DFT results

Rh4Co in I4/m, no. 87 by HSE06 -> E_f -0.10 eV/atom